Computed values

| Compound | Symmetry | System | Method | Coefficient of linear thermal expansion (CLTE) at 300 K from MD simulations using a DFT-corrected machine-learning potential [ppm/K] |
|---|---|---|---|---|
| orthorhombic Pt2Ge3 | Pnma, No. 62 | temperature: 1200 | PET-MAD corrected by r2SCAN, by classical dynamics at 300 K | 10.9 |
| orthorhombic SrRh2B2 | Fddd, No. 70 | temperature: 1600 | PET-MAD corrected by r2SCAN, by classical dynamics at 300 K | 8.9 |
| La3Ni4P4O2 | I4/mmm | temperature: 1200 | PET-MAD corrected by r2SCAN, by classical dynamics at 300 K | 11.2 |